Q: What does r²SCAN+rVV10 give for Ba$_{3}$UVS$_{6}$ (space group R-3c, rhombohedral)?
A: The energy above the ground-state hull is 0.0 meV per atom, the cohesive energy per atom is 5.44 eV atom⁻¹, the calculated density is 5.26 g/cc and the heat of formation with spin-orbit effects included is -2.157 eV atom⁻¹.

Q: What does r²SCAN+rVV10 give for Rb$_{3}$PrTb$_{2}$S$_{6}$ (space group C2/m, monoclinic) (remark: 4f levels left out)?
A: The energy above the ground-state hull is 4 meV per atom and the calculated density is 4.49 g/cc.